Computed values

HISS gives phosphorus on the oxygen site in wurtzite ZnO (overall spin moment 0 μB when the defect charge is +3, 1 μB when it is +2, metastable arrangement when it is +3) (remark: the same atoms are lower as another defect; it has rearranged away from the named sites; one charge is never the lowest (negative U); this method missed its lab check) an E(+3/+2) - E_VBM of 2.48 eV and an E_CBM - E(+3/+2) of 0.98 eV.

hybrid DFT (HSE06) predicts that cobalt on the titanium site in tausonite (SrTiO3) (remark: less sure for a partly filled d or f shell; the host's gap is unsure; this method missed its lab check) has an E(+3/−1) - E_VBM of 0.66 eV and an E_CBM - E(+3/−1) of 2.67 eV.

hybrid DFT (HSE06) predicts that hydrogen in an interstitial position adjacent to oxygen on the nitrogen site in wurtzite GaN (overall spin moment 1 μB when the defect charge is +1, 0 μB when it is 0, metastable arrangement when it is 0) (remark: one charge is never the lowest (negative U); the pair isn't bound at some charges) has an E(+1/0) - E_VBM of 2.98 eV and an E_CBM - E(+1/0) of 0.23 eV.

DD-r2SCAN predicts that antisite boron on the nitrogen sublattice in cubic BN [#216] (spin state with total moment 1 μB for defect charge -1 and 0 μB for defect charge -2) has an E(−1/−2) - E_VBM of 4.28 eV and an E_CBM - E(−1/−2) of 2.40 eV.

hybrid DFT (HSE06) gives a vacant gallium site adjacent to sulfur on the oxygen site in beta-Ga2O3 (Ga site: 4-fold O coordination, mean distance 1.84 Å, O site: 3-fold Ga coordination, mean distance 1.87 Å, net moment 1 μB (q = 0) and 0 μB (q = -1)) (remark: the same atoms are lower as another defect) an E(0/−1) - E_VBM of 2.94 eV and an E_CBM - E(0/−1) of 1.27 eV.

hybrid DFT (HSE06) predicts that a pair of substitutional C atoms on adjacent top and bottom Se sites in freestanding monolayer 2H-WSe2 (remark: such values missed their lab check) has an E(+1/0) - E_VBM of -0.19 eV, an E_CBM - E(+1/0) of 2.27 eV, a (+1/0) charge transition level relative to the vacuum level of -5.67 eV, an E(0/−1) - E_VBM of 0.80 eV, an E_CBM - E(0/−1) of 1.27 eV and a (0/-1) charge transition level relative to the vacuum level of -4.67 eV.

hybrid DFT (HSE06) predicts that scandium on the zinc site in cubic ZnS (remark: less sure for a partly filled d or f shell; the host's gap may be too narrow; this method missed its lab check) has an E(+1/0) - E_VBM of 3.05 eV and an E_CBM - E(+1/0) of 0.33 eV. When ZnS (phase not stated) is measured, the defect level below the conduction band is 0.35 eV (for Sc, donor, Zn site) and the defect level below the conduction band is 0.35 eV (for Sc, donor, on Zn site).

hybrid DFT (HSE06) gives silicon on the hafnium site adjacent to carbon on the oxygen site in m-HfO2 (O sublattice position coordinated by 4 Hf atoms, mean separation 2.20 Å, total spin magnetization 1 μB (charge state -1), 0 μB (charge state -2)) (remark: one charge is never the lowest (negative U)) an E(−1/−2) - E_VBM of 3.37 eV and an E_CBM - E(−1/−2) of 2.35 eV.

DD-RSH-CAM gives interstitial H in BiSbTe3 [P2/m] (an ordered alloy) (remark: an unsure finite-size correction; a charge may not be stable; a lower state may be missing; spin-orbit coupling matters here, and is left out; this method missed its lab check) an E(+1/−1) - E_VBM of 0.42 eV and an E_CBM - E(+1/−1) of 0.05 eV.

DD-RSH-CAM gives interstitial Co in rutile GeO2 [P42/mnm] (remark: a lower state may be missing; less sure for a partly filled d or f shell; the host's gap may be too wide; this method missed its lab check) an E(+3/+2) - E_VBM of 1.24 eV, an E_CBM - E(+3/+2) of 3.96 eV, an E(+2/+1) - E_VBM of 4.66 eV and an E_CBM - E(+2/+1) of 0.53 eV.

DD-RSH-CAM predicts that rhodium on the lead site in tetragonal PbTiO3 [#99] (remark: less sure for a partly filled d or f shell) has an E(+1/0) - E_VBM of 1.07 eV, an E_CBM - E(+1/0) of 2.79 eV, an E(0/−1) - E_VBM of 1.95 eV and an E_CBM - E(0/−1) of 1.91 eV.

DFT (r2SCAN) predicts that silicon on the aluminum site adjacent to chlorine on the oxygen site in corundum (Al2O3) (charge-state-specific ground-state geometry) (remark: the pair may not be bound; its two charges lie on unlike sites or axes; not checked against measurements) has an E(+2/0) - E_VBM of 5.30 eV, a pressure dependence of the (+2/0) level above E_V, d(E_T − E_V)/dP of 26 meV/GPa and a pressure coefficient of E_C − ε(+2/0) of 23 meV/GPa.

HISS gives As on B's site in cubic BAs [F-43m] (net spin 0 μB at charge +2 and 1 μB at charge +1) (remark: this method missed its lab check) an E(+2/+1) - E_VBM of 1.14 eV and an E_CBM - E(+2/+1) of 1.01 eV.

hybrid DFT (HSE06) predicts that B on C's site next to Sc on Si's site in 4H-SiC [P63mc] (in its lowest form at each charge) (remark: not checked against measurements) has an E(0/−1) - E_VBM of 1.35 eV, a pressure dependence of the (0/-1) level above E_V, d(E_T − E_V)/dP of 12 meV/GPa and a pressure coefficient of E_C − ε(0/-1) of -10 meV/GPa.

DD-r2SCAN gives antimony on the gallium site in zinc-blende GaAs (spin state with total moment 0 μB for defect charge +2 and 1 μB for defect charge +1) an E(+2/+1) - E_VBM of 0.71 eV and an E_CBM - E(+2/+1) of 0.64 eV.

hybrid DFT (HSE06) predicts that rhenium on the aluminum site in CuAu-ordered Ga0.5Al0.5As (atomically ordered alloy) (remark: spin-orbit coupling matters here, and is left out; less sure for a partly filled d or f shell) has an E(+1/0) - E_VBM of 0.55 eV and an E_CBM - E(+1/0) of 1.30 eV.

DFT (r2SCAN) predicts that Li on Al's site in wurtzite AlN [P63mc] (net spin 2 μB at charge 0 and 1 μB at charge -1) (remark: this method missed its lab check) has an E(0/−1) - E_VBM of 0.65 eV and an E_CBM - E(0/−1) of 4.25 eV.

G₀W₀@r2SCAN + r2SCAN relaxation energies gives niobium on the indium site in tetragonal ordered In0.5Al0.5P [#115] (remark: less sure for a partly filled d or f shell; a charge may not be stable; not converged with the cell's size; not checked against measurements) an E(+2/+1) - E_VBM of 0.41 eV.

hybrid DFT (HSE06) gives a pair of substitutional C atoms on adjacent top and bottom S sites in freestanding monolayer 2H-WS2 (remark: such values missed their lab check) an E(+1/0) - E_VBM of -0.13 eV, an E_CBM - E(+1/0) of 2.49 eV, a (+1/0) charge transition level relative to the vacuum level of -6.24 eV, an E(0/−1) - E_VBM of 1.05 eV, an E_CBM - E(0/−1) of 1.31 eV and a (0/-1) charge transition level relative to the vacuum level of -5.06 eV.

hybrid DFT (HSE06) gives chromium on the indium site in zinc-blende InP [#216] (spin state with total moment 3 μB for defect charge 0 and 4 μB for defect charge -1) an E(0/−1) - E_VBM of 0.79 eV and an E_CBM - E(0/−1) of 0.56 eV. In the lab, InP (F-43m) shows a defect level above the valence band of 0.96 eV (for Cr, deep acceptor) and a defect level below the conduction band of 0.4 eV (for Cr, deep acceptor, approximate).

DFT (r2SCAN) gives titanium on the zinc site in cubic ZnSe (charge-state-specific ground-state geometry) (remark: not checked against measurements) an E(+2/+1) - E_VBM of 0.31 eV, a pressure dependence of the (+2/+1) level above E_V, d(E_T − E_V)/dP of -30 meV/GPa and a pressure coefficient of E_C − ε(+2/+1) of 96 meV/GPa.

G₀W₀@r2SCAN + r2SCAN+rVV10 relaxation energies predicts that Sn on Se's site in MgZnSe2 [P-4m2] (an ordered alloy) (remark: an unsure finite-size correction; the host's gap may be too narrow; not converged with the cell's size; not checked against measurements) has an E(+3/+1) - E_VBM of 1.16 eV.

HISS predicts that molybdenum on the cadmium site in cubic CdTe (spin state with total moment 2 μB for defect charge +2 and 3 μB for defect charge +1) (remark: this method missed its lab check) has an E(+2/+1) - E_VBM of 0.32 eV and an E_CBM - E(+2/+1) of 1.53 eV.

hybrid DFT (HSE06) gives Cd on Al's site in GaAl3P4 [P-43m] (an ordered alloy) (remark: not converged with the cell's size; not checked against measurements) an E(0/−1) - E_VBM of 0.20 eV and an E_CBM - E(0/−1) of 2.10 eV.